Within r²SCAN, a (100)-oriented film of CoGaPtTi (about 10 Å thick, with In for the outermost Ga) is found to have a work function φ of 4.33 eV.
Within HISS, Cd_In (6-fold site) in In3S4 (I41/amd) (1 in 12) is found to have a density of electronic states g(E) within roughly 0.4 eV on either side of the Fermi level of 0.245 states/eV per atom.
Within r²SCAN, AlCNbTi (P-3m1) is found to have a density of electronic states g(E) within roughly 0.4 eV on either side of the Fermi level of 0.326 states/eV per atom.
Within PET-OMat-S (machine-learned potential), Ga2Pt2ScSr (P-3m1) is found to have a bulk modulus K of 75 GPa.
Within BLYP, a (010)-oriented film of Ca2CdPt2 (about 9 Å thick) is found to have a work function φ of 2.62 eV.
Within r²SCAN, the (110) AlCuIrTi surface (F-43m) (10.7 Å film) is found to have a work function φ of 4.39 eV.
Within GGA-PBEsol, C5MoTi3V (Cm) is found to have a density of electronic states g(E) within roughly 0.4 eV on either side of the Fermi level of 0.356 states/eV per atom, a G_VRH of 215.6 GPa, a Young's modulus E in the Hill approximation of 522.1 GPa, a maximum zone-centre phonon frequency ω_max of the modelled cell of 676.8 cm^-1, an energy of mixing ΔE_mix (reference states: Ti3V2C5 and Ti3Mo2C5, both in space group C2/m) of -2.905 meV/atom and a νH of 0.211.
The (100) surface of Hf2N2Se (Immm) (7.1 Å film) was studied in GGA-PBEsol, where its specific surface energy equals 1.57 J/m2.
Neutral Se_i in MnSe (I-4m2) (32-atom cell, Se-rich) was studied in PET-OMat-S (machine-learned potential) (remark: doubtful), where its defect formation energy equals 0.95 eV.
Within r²SCAN, a neutral Ga-on-As antisite (site 2 of 4) in Ga3PAs2 (Pm) (24-atom cell) is found to have an average nearest-neighbor outward relaxation at the defect site of 0.012 angstrom and a largest displacement of a host atom of 0.048 angstrom.
Within HISS, the (110) AgPdY2 surface (P4/mmm) (14.9 Å film) is found to have a calculated band gap of 0.00 eV.
the (100) F8NiPd2 surface (C2/m) (8.9 Å film) was studied in HSE (remark: not the ground state; doubtful), where its CBM depth below vacuum equals 7.35 eV.
Within PET-OMAD-S (machine-learned potential), IrMo3Ta4 (Pmmm) is found to have a cell volume per atom of 16.2 Å³/atom.
the (100) GeO3Zn surface (Pnma) (7.6 Å film) was studied in vdW-DF-C09, where its CBM depth below vacuum equals 4.94 eV.
AuBrCa2O2 (R-3m) was studied in r²SCAN+D4 (remark: doubtful), where its hole effective mass (harmonic mean over directions) equals 7.265 m_0.
the (100) Ag5Al4 surface (I4/mmm) (8.7 Å film) was studied in GGA-PBEsol, where its specific surface energy equals 1.17 J/m2.
Within vdW-DF2, neutral Li_i in GaIn2N3 (Cc) (36-atom cell, from the pure elements) (remark: doubtful: it includes the strain energy of another functional's geometry) is found to have a defect formation energy of 1.28 eV.
AlCuTe2 (Pm) was studied in HSE06+D3 (remark: doubtful), where its calculated band gap equals 1.44 eV. Experimentally, AlCuTe2 (chalcopyrite, I-42d) has a band gap of 2.06 eV (300 K).
Neutral Ge_Se (site 2 of 7) in Ge7Se7SnTe (Pm) (32-atom cell, from the pure elements) was studied in MACE-MPA-0 (machine-learned potential) (remark: doubtful: it includes the strain energy of another functional's geometry), where its defect formation energy equals 1.72 eV.
Within GGA-PBEsol, the (110) Ca2CuNiSn4 surface (Amm2) (7.8 Å film) is found to have a density of electronic states g(E) within roughly 0.2 eV on either side of the Fermi level of 0.630 states/eV per atom.
Within r²SCAN, the (11-20) BaO6Ru2 surface (P-31m) (5.3 Å film) is found to have a CBM depth below vacuum of 4.72 eV.
Within r²SCAN+SOC, neutral Hf_Ru in Ge2Hf2Ru (P4/mbm) (30-atom cell) is found to have a density of electronic states g(E) within roughly 0.4 eV on either side of the Fermi level of 0.438 states/eV per atom.
Within HSE, neutral v_F in F6HgNaRb (P312) (27-atom cell, from the pure elements) (remark: doubtful: it includes the strain energy of another functional's geometry) is found to have a defect formation energy of -1.41 eV.
A neutral Sr vacancy in Sr2Pt3InGe4 (P-4m2) (30-atom cell) was studied in r²SCAN+SOC, where its density of electronic states g(E) within roughly 0.4 eV on either side of the Fermi level equals 0.420 states/eV per atom.